{"compound": "N_O in low-density a-InGaZnO₄ (4.75 g/cm³)", "system": "charge -1, as a nitride ion, with N bonded to Ga at 1.83 Å, Zn at 1.88 Å, Zn at 2.00 Å, In at 2.38 Å", "method": "r2SCAN meta-GGA", "remark": "a learned potential made the glass", "highest harmonic vibrational frequency of the defect atoms (host fixed) [cm^-1]": 760, "Bader charge q_Bader of that N [e]": -1.55}
{"compound": "α-quartz SiO2", "space_group": "P3221", "system": "N on O's site, in its lowest form at each charge", "method": "DD-r2SCAN", "remark": "not checked against measurements", "E(0/1-) - E_VBM [eV]": 5.64, "pressure coefficient of the (0/-1) charge transition level with respect to the valence band edge [meV/GPa]": 9, "pressure coefficient of the (0/-1) transition level relative to the conduction band, as depth below the CBM [meV/GPa]": 120}